cobalt(II) antimonate (CoSb2O6) (P-31m), neutral vacant antimony site (VSb), supercell of 27 atoms | LDA (remark: not the ground state; doubtful: the moment doesn't fit the electron count, so bands are partly filled on this k-mesh) | net spin moment of the cell 10.45 μB | largest spin moment on one atom 2.304 μB
V5Ir (Cmmm), (010) facet, 18.7 Å thick film | HSE06 (remark: doubtful: it includes the strain energy of another functional's geometry) | surface energy 3.42 J/m²
Ge2SiC (Pm), neutral vacant carbon site (VC) (site 1 of 3), supercell of 24 atoms | r2SCAN | density of states within about 0.4 eV of the Fermi level 0.143 states/eV per atom
TaCoGe (F-43m), substitutional iridium on the cobalt site (IrCo), on 1 of 8 sublattice sites | PBEsol | substitution energy 0.20 eV
MgSc2Hf (P4/mmm) | r2SCAN | density of states within about 0.4 eV of the Fermi level 0.974 states/eV per atom
MgY2Ag5 (I4/mmm) | PBEsol | density of states within about 0.4 eV of the Fermi level 0.557 states/eV per atom
HfGeO4 (Cmmm), (010) surface, 6.6 Å film | r2SCAN | surface energy 1.13 J/m²
IrRhCoNi (R3m), (11-20) surface, 7.9 Å film | HSE06 (remark: doubtful: it includes the strain energy of another functional's geometry) | surface energy 2.08 J/m²
Ba2MnS3 (Pnma), neutral vacant manganese site (VMn), 48-atom cell, μi = μi(pure element) | PBEsol (remark: not the ground state) | defect formation energy 1.67 eV
Ti10CuSb5 (C2), neutral copper antisite on the titanium site (CuTi) (6-fold site), 32-atom cell, μi = μi(pure element) | HSE06 (remark: doubtful: it includes the strain energy of another functional's geometry) | defect formation energy 1.43 eV
MgCN2 (R-3m) | SCAN0 | calculated widest gap near the Fermi level 5.971 eV | calculated gap between filled and empty levels 5.971 eV
D022 NbPd3, substitutional vanadium on the niobium site, on 1 of 9 sublattice sites | PBEsol | lattice constant a 3.873 Å | lattice constant c 7.935 Å | mean distance from the doped site to its 12 nearest neighbours 2.747 Å | change in volume per atom -0.612 %
TiWO3 (C2/m), (100) surface, 20.8 Å film | PBEsol | density of states within about 0.2 eV of the Fermi level 0.461 states/eV per atom
In7GaAsSb7 (Cm), neutral arsenic antisite on the indium site (AsIn) (site 7 of 7), 48-atom cell, μi = μi(pure element) | PBEsol | defect formation energy 1.22 eV
Y3RhGa3Sn2 (P-62m), (10-10) facet, 12.4 Å thick film | r2SCAN | surface energy 0.90 J/m²
VW (P4/nmm), (100) surface, 9.2 Å film | HSE06 | work function 4.00 eV
γ-H4NBr (P4/nmm), atomically thin sheet, 1-layer-thick film | r2SCAN | calculated smallest direct gap 5.702 eV
AuInSb (P3m1), (11-20) surface, 10.1 Å film | HSEsol | density of states within about 0.2 eV of the Fermi level 0.428 states/eV per atom
CoNiCu2 (P-6m2), (11-20) facet, 6.2 Å thick film | HISS (remark: doubtful: the cells may be in different spin or electronic states, so their differences needn't come from the stated change) | density of states within about 0.2 eV of the Fermi level 0.273 states/eV per atom | spin polarisation near the Fermi level -13.16 % | largest spin moment on one atom 2.010 μB
Cs2SrSn2Se4 (C2/m) | PBEsol | calculated widest gap near the Fermi level 0.728 eV | calculated gap between filled and empty levels 0.728 eV
rutile CrO2 (P42/mnm), (100) surface, 8.8 Å film | r2SCAN | net moment 0.67 μB per atom
PuO (R-3m), neutral vacant plutonium site (VPu), supercell of 28 atoms | PBEsol | mean outward shift of the defect site's first shell of neighbours 0.078 Å | largest shift of a host atom 0.085 Å
Cd5S3Te2 (R3m), (11-20) facet, 4.3 Å thick film | r2SCAN+SOC (remark: doubtful: it includes the strain energy of another functional's geometry) | surface energy 0.26 J/m²
Nb3S4 (P-3m1), sheet, 2 layers | rVV10 | cleavage energy 0.49 J/m²